When cubic BiLiMgPt (space group F-43m, no. 216) is calculated with DFT (PBEsol), the mass per unit volume is 9.949 g/cm^3, the mean nearest-neighbour distance is 2.868 Å, the a-axis lattice constant is 6.624 Å and the average distance from the Bi site to its 8 nearest neighbors is 2.868 Å.
We ran DFT (r2SCAN) on tetragonal Nb2O8ScY (space group I-4, no. 82) and found that its mass per unit volume is 5.324 g/cm^3, its mean nearest-neighbour distance is 1.941 Å, its a-axis lattice constant is 5.101 Å, its c lattice constant is 10.73 Å, its average bond length from Y to its 8 closest atoms is 2.328 Å and its average bond length from Sc to its 8 closest atoms is 2.254 Å.
When orthorhombic BiMgPSi (space group I212121, no. 24) is calculated with hybrid DFT (HSE06), the mass per unit volume is 4.683 g/cm^3, the mean nearest-neighbour distance is 2.457 Å, the a-axis lattice constant is 5.913 Å, the lattice constant b is 6.244 Å, the c lattice constant is 11.23 Å and the average distance from the Bi site to its 4 nearest neighbors is 2.730 Å.
We ran DFT (r2SCAN) on triclinic ordered Sr2Mg0.5Zn0.5AlIn2 (space group P1, no. 1) and found that its mass per unit volume is 4.724 g/cm^3, its mean nearest-neighbour distance is 3.003 Å, its a-axis lattice constant is 6.337 Å, its lattice constant b is 6.340 Å, its c lattice constant is 9.400 Å and its average bond length from Mg to its 4 closest atoms is 2.956 Å.